Calculated properties

With PBEsol, we obtain for moissanite-6H (silicon carbide) (starting from P63mc structure 2) a relative energy vs. the P3m1 polymorph of -0.15 meV per atom.